Computed values

Zn2SnSeS3 (Cm); HSEsol (remark: doubtful: it includes the strain energy of another functional's geometry); alloy formation enthalpy from the P-42m parent compounds Zn2SnSe4 and Zn2SnS4: 2.677 meV atom⁻¹